Calculated properties

Q: What does r2SCAN give for La₂RhIn₄Pb₂ in I4/mmm?
A: The volume is 27.0 Å³/atom.

Task: estimate the rVV10 result for C2H6Te2 in P212121.
Answer: volume 14.1 Å³/atom